DFT results

r²SCAN predicts that Sr₂TaNiS₅ in P2₁ has a ⟨V_Bader⟩(Sr) of 18.0 Å³, a ⟨V_Bader⟩(Ni) of 12.2 Å³, a ⟨V_Bader⟩(Ta) of 12.6 Å³ and a ⟨V_Bader⟩(S) of 26.5 Å³. r²SCAN predicts that CuAl₃Se₅ in P1 has a ⟨V_Bader⟩(Cu) of 15.5 Å³, a ⟨V_Bader⟩(Al) of 6.4 Å³ and a ⟨V_Bader⟩(Se) of 35.2 Å³. r²SCAN gives RuAuAl₂ in Cmmm a ⟨V_Bader⟩(Ru) of 22.7 Å³, a ⟨V_Bader⟩(Au) of 23.4 Å³ and a ⟨V_Bader⟩(Al) of 5.8 Å³. r²SCAN predicts that LiSrTa₂O₆F in Imma has a ⟨V_Bader⟩(Li) of 4.1 Å³, a ⟨V_Bader⟩(Sr) of 16.4 Å³, a ⟨V_Bader⟩(Ta) of 8.9 Å³, a ⟨V_Bader⟩(O) of 14.5 Å³ and a ⟨V_Bader⟩(F) of 17.6 Å³. r2SCAN+rVV10 gives InSAt in P2₁/c a ⟨V_Bader⟩(In) of 19.6 Å³, a ⟨V_Bader⟩(S) of 30.7 Å³ and a ⟨V_Bader⟩(At) of 51.6 Å³. r²SCAN gives Ca2Pd6P in R-3m a ⟨V_Bader⟩(Ca) of 12.4 Å³, a ⟨V_Bader⟩(Pd) of 19.7 Å³ and a ⟨V_Bader⟩(P) of 13.0 Å³. r²SCAN predicts that La₂C₂O in C2/c has a ⟨V_Bader⟩(La) of 22.5 Å³, a ⟨V_Bader⟩(C) of 15.9 Å³ and a ⟨V_Bader⟩(O) of 18.6 Å³. r²SCAN predicts that RbCu2TaS4 in Ama2 has a ⟨V_Bader⟩(Rb) of 29.7 Å³, a ⟨V_Bader⟩(Cu) of 13.8 Å³, a ⟨V_Bader⟩(Ta) of 13.8 Å³ and a ⟨V_Bader⟩(S) of 31.1 Å³. r²SCAN gives CsGaBP₂O₈(OH) in P2₁/c a ⟨V_Bader⟩(Cs) of 34.8 Å³, a ⟨V_Bader⟩(Ga) of 6.7 Å³, a ⟨V_Bader⟩(H) of 3.1 Å³, a ⟨V_Bader⟩(B) of 1.1 Å³, a ⟨V_Bader⟩(P) of 2.8 Å³ and a ⟨V_Bader⟩(O) of 15.2 Å³. r2SCAN+rVV10 predicts that NaAg₄Br₆ in Amm2 has a ⟨V_Bader⟩(Na) of 8.8 Å³, a ⟨V_Bader⟩(Ag) of 19.1 Å³ and a ⟨V_Bader⟩(Br) of 31.5 Å³. r²SCAN predicts that Sr₂MnS₃ in Pnma has a ⟨V_Bader⟩(Sr) of 18.9 Å³, a ⟨V_Bader⟩(Mn) of 13.1 Å³ and a ⟨V_Bader⟩(S) of 31.2 Å³. r2SCAN+rVV10 gives Hg₂BrF in Cm a ⟨V_Bader⟩(Hg) of 27.8 Å³, a ⟨V_Bader⟩(Br) of 31.8 Å³ and a ⟨V_Bader⟩(F) of 16.5 Å³. r2SCAN+U gives Li4Mn3Fe(BO3)4 in P1 a ⟨V_Bader⟩(Li) of 3.0 Å³, a ⟨V_Bader⟩(Mn) of 10.9 Å³, a ⟨V_Bader⟩(Fe) of 10.7 Å³, a ⟨V_Bader⟩(B) of 1.5 Å³ and a ⟨V_Bader⟩(O) of 14.8 Å³. r2SCAN+U predicts that GdCrIrO₆ in P3̄1c has a ⟨V_Bader⟩(Gd) of 14.9 Å³, a ⟨V_Bader⟩(Cr) of 7.3 Å³, a ⟨V_Bader⟩(Ir) of 10.8 Å³ and a ⟨V_Bader⟩(O) of 12.9 Å³. r2SCAN+rVV10 predicts that C16H4F10N4 in P-1 has a ⟨V_Bader⟩(C) of 7.6 Å³, a ⟨V_Bader⟩(H) of 5.8 Å³, a ⟨V_Bader⟩(N) of 15.5 Å³ and a ⟨V_Bader⟩(F) of 14.3 Å³. r²SCAN gives Sc₃CoAs₂ in Pnma a ⟨V_Bader⟩(Sc) of 11.9 Å³, a ⟨V_Bader⟩(Co) of 18.2 Å³ and a ⟨V_Bader⟩(As) of 27.2 Å³.